MS0 run on La2Pd2Sn(101) (P4/mbm, #127), 12.2 Å slab finished: vacuum work function = 2.84 eV
DFT-r2SCAN run on YCuSi (P4/nmm, #129), gallium-for-silicon substitution, site fraction 1/8 finished: density of electronic states g(E) within roughly 0.4 eV on either side of the Fermi level = 0.376 states/eV per atom
DFT-r2SCAN run on AgIn3P2Te2 (P-4m2), Si substituting for P, 1 in 8 finished: unit-cell parameter a = 4.316 Å, lattice constant c = 12.76 Å, average distance from the impurity site to the 4 nearest atoms = 2.567 Å, change in cell volume per atom = 0.210 %
DFT-r2SCAN run on Sc3Cu4Si2 (P-62m, #189) finished: density of electronic states g(E) within roughly 0.2 eV on either side of the Fermi level = 0.498 states/eV per atom
HSE12s run on IrRh2Ni2Al5(11-20) (R3m, #160), 6.2 Å slab (remark: doubtful: it includes the strain energy of another functional's geometry) finished: surface formation energy = 1.90 J/m2
DFT-PBEsol run on In8Al, (100) film, about 10 Å thick finished: density of electronic states g(E) within roughly 0.2 eV on either side of the Fermi level = 0.482 states/eV per atom
DFT-r2SCAN run on U2Pt2In (P42/mnm), (100) surface, 3.7 Å film (remark: doubtful: it includes the strain energy of another functional's geometry) finished: surface formation energy = 1.60 J/m2
DFT-PBEsol run on tetragonal dichromium boride, gallium-for-boron substitution, site fraction 1/8 finished: substitution energy = 3.41 eV
r²SCAN+SOC run on ZrTi2TaN4 (P2/m, #10) finished: density of electronic states g(E) within roughly 0.4 eV on either side of the Fermi level = 0.408 states/eV per atom
r²SCAN+D3(BJ)+SOC run on calcium metagermanate perovskite (Pnma, #62), sodium-for-calcium substitution, site fraction 1/8 finished: substitution energy = 5.30 eV
r²SCAN+rVV10 run on V2MoO6(100) (P42/mnm, #136), 7.0 Å slab finished: vacuum work function = 5.93 eV
HSE03 run on Fe5Ni (C2/m), (010) surface, 14.6 Å film (remark: not the ground state; doubtful) finished: vacuum work function = 3.66 eV